First-principles data

* LaZn2AlGe in Imm2: WC near-Fermi-level density of states (DOS, window half-width ≈ 0.2 eV) 0.372 states/eV per atom
* TaPtGa in F-43m: rMGGAC electron effective mass m* 0.23 m₀
* ScAlN2 in #123, +2.4% biaxial strain in the (001) plane: SCAN E_strain 15.36 meV/atom, average in-plane stress (tensile positive) 9.814 GPa
* PbTaF6 in #148: DFT (PBEsol) calculated band gap E_g 0.00 eV
* MgTi5 in #187: DFT (r2SCAN) ρλ product along [001] 64.32 10⁻¹⁶ Ω m²
* Mo2CuGa in Pmmm, on the lattice of V2CuGa: DFT (r2SCAN) near-Fermi-level density of states (DOS, window half-width ≈ 0.2 eV) 0.449 states/eV per atom, average v_F 6.192 10⁵ m/s, ħω_p (directional average) 6.551 eV, orientation-averaged ρλ product 8.524 10⁻¹⁶ Ω m²
* half-Heusler MgPtSn: r2SCAN+SOC atomic volume 20.7 Å3/atom
* Bi3Sb2Te in #164: hybrid DFT (HSE06) (remark: doubtful: it includes the strain energy of another functional's geometry) E_form 0.01 eV atom⁻¹
* Nb5Mo3 in P4/mmm, +2% biaxial strain in the (100) plane: hybrid DFT (HSE06) atomic volume 17.2 Å3/atom
* Rb4TeSe in #123: DFT (r2SCAN) (remark: without LO-TO splitting) highest phonon wavenumber at q = 0 (without LO–TO splitting) 97 cm^-1
* InGaP2 in #156, at 0.5 GPa: DD-r2SCANH calculated minimum direct band gap 1.513 eV [lab value: Ga0.5In0.5P (alloy, F-43m) at ambient pressure: band gap = 1.9 eV (298 K, direct, random alloy (disordered Ga/In))]
* Ta2HfSnSe8 in #12: DFT (r2SCAN) calculated band gap E_g 0.00 eV